clean Si$_{0.5}$Ge$_{0.5}$(001)(2×1), band of the antisymmetric Si-H stretch of SiH2 bonded to two Si (one mode per cell) at the reacting site after the step Si2H6(g) → Si2H5* + H* (at the two atoms of one dimer (bare Si and bare Si)), cell area 2.5 nm² by DFT-PBEsol (remark: the product may have lower forms) -> average bond length for the stretching mode 1.503 angstrom
amorphous InGaZnO$_{4}$ with 6.9 OH/nm², band of the Ga-O stretch of OH bonded to Ga (one mode per cell) at the reacting site before the step O-H* + O-SiMe2(NMe2)* → (O)2SiMe2* + HNMe2 (earlier: SiMe2(NMe2)2 binds at O-H and loses NMe2 as HNMe2), cell area 1.2 nm² by DFT-PBEsol (remark: one small patch, and a learned potential made the glass) -> average bond length for the stretching mode 1.831 angstrom
Q³ α-cristobalite SiO$_{2}$(101) surface (4.9 SiOH nm⁻²), band of the O-C stretch of CH3 bonded to O (2 modes per cell) at the reacting site after the step O-H* + Si(nPr)(OMe)3 → O-Si(nPr)(OMe)2* + MeOH, cell area 1.6 nm² by r2SCAN+rVV10 (remark: the product may have lower forms) -> average bond length for the stretching mode 1.433 angstrom, Cartesian interatomic force constant along the bond 20.0 eV/Å², weight of the assigned motion in the band 68 %
(0001)-oriented β-Si$_{3}$N$_{4}$ with 6.0 NH$_{2}$ and 6.0 NH surface species per nm², band of the Si-N stretch of NH2 bonded to Hf and Si (4 modes per cell) at the reacting site before the step N-HfCl(NH2)2* + NH3 → N-Hf(NH2)3* + HCl (earlier: HfCl4 binds at N-H and loses Cl as HCl, then NH3 replaces the grafted group's Cl with NH2, releasing HCl (twice)), cell area 1.5 nm² by DFT-PBEsol -> average bond length for the stretching mode 1.764 angstrom
clean Mo(110), band of the C-H stretch of CH3 bonded to Mo and Si (the lower in wavenumber of 2 such; 2 modes per cell) at the reacting site before the step Cl* + SiMe3* → SiMe3Cl (earlier: SiMe3Cl dissociates at its bond to Cl), cell area 1.1 nm² by DFT-PBEsol -> average bond length for the stretching mode 1.150 angstrom
Si(100)-(2×1), with one H on each dimer atom, band of the symmetric C-H stretch of CH3 bonded to C (6 modes per cell) at the reacting site after the step Si-H* + Mo(NtBu)2(NMe2)2 → Si-Mo(NtBu)2(NMe2)* + HNMe2, 1.2 nm² cell by DFT-PBEsol (remark: the product may have lower forms) -> average bond length for the stretching mode 1.103 angstrom
hydroxylated monoclinic HfO2(-111), with 2.3 terminal OH and 2.3 bridging OH per nm², band of the antisymmetric Mo-O stretch of O bonded to Hf and Mo (the higher in wavenumber of 2 such; 2 modes per cell) at the reacting site after the step O-H* + O-MoO2Cl* → (O)2MoO2* + HCl (earlier: MoO2Cl2 binds at O-H and loses Cl as HCl), 1.3 nm² cell by r2SCAN+rVV10 (remark: other bonds also changed, which the equation doesn't show; the product may have lower forms) -> average bond length for the stretching mode 1.828 angstrom, Cartesian interatomic force constant along the bond 24.7 eV/Å², weight of the assigned motion in the band 61 %
clean Ru(0001), band of the symmetric Ru-N stretch of NH2 bonded to two Ru (2 modes per cell) at the reacting site after the step N2H4 → NH2* + NH2* (N2H4 dissociates at its N-N bond), cell area 1.0 nm² by r2SCAN+rVV10 (remark: the product may have lower forms) -> average bond length for the stretching mode 2.114 angstrom, Cartesian interatomic force constant along the bond 6.9 eV/Å²